Simulation summary

Formula & Space group & Functional & Volume [Å3/atom] \\
\hline
orthorhombic Y$_6$Rh$_2$Al$_5$InGe$_4$ & Amm2, #38 & r2SCAN & 20.0 \\
monoclinic LaPtGe$_3$ & P2/m, #10 & PET-MAD-S 1.6 (machine-learned potential) & 21.1 \\
monoclinic MgZnC$_2$N$_4$ & P2/m, #10 & HSE06 & 10.8 \\
trigonal PdNiSn$_2$ & P$\bar{3}$m1, #164 & SevenNet-0 (machine-learned potential) & 19.3 \\
trigonal KNaTeBr$_6$ & P312, #149 & r2SCAN+rVV10 & 34.9 \\
tetragonal GdScSi & I4/mmm, #139 & SevenNet-l3i5 (machine-learned potential) & 23.2 \\
Ca2SCl2 & R-3m & MACE-MPA-0+D3(BJ) (machine-learned potential) & 25.4 \\
rhombohedral RbNa$_2$Au$_3$BiSb & R3m, #160 & HSE12 & 28.1 \\
trigonal MnCr$_2$O$_8$ & P$\bar{3}$, #147 & rVV10 & 13.4 \\
monoclinic HfZr$_3$Pt$_4$Al$_2$Bi$_2$ & C2, #5 & PBEsol & 21.0 \\
rhombohedral Nb$_2$WTiC$_4$ & R3m, #160 & r2SCAN & 10.7 \\
tetragonal V$_2$Co$_2$SiGe & P$\bar{4}$m2, #115 & SevenNet-l3i5 (machine-learned potential) & 13.8 \\